Q: What does DFT-PBE give for Ni2AuInSb (space group P3m1)?
A: The density of states N(E) averaged over approximately E_F ± 0.2 eV is 0.399 states/eV per atom.